Q: What does DFT-r2SCAN give for the diamond-cubic Si Σ17 (334)/[1-10] symmetric tilt GB (remark: not checked against measurements; may depend on the cell's size)?
A: The work of separation is 2.48 J/m².